First-principles data

At the HSE06 hybrid DFT level, La on Al's site next to interstitial O in α-Al2O3 (R-3c) (charge +2, spin 1, about C1 symmetry, nucleus: O with 3 Al at 1.88 to 2.01 Å and 1 O at 2.10 Å, with the most spin) shows a Np↑ − Np↓ in the atom's PAW sphere of 0.485 electrons. At the HSE06 hybrid DFT level, the B(Si)–Si(Hf) complex in hafnon (hafnium silicate) (charge -2, spin 1/2, about Cs symmetry, nucleus: O with 1 B at 1.54 Å, 1 Si at 1.75 Å and 1 Hf at 2.20 Å, 1.75 Å from the atom with the most spin, mean of 2 alike) shows a Np↑ − Np↓ in the atom's PAW sphere of 0.024 electrons.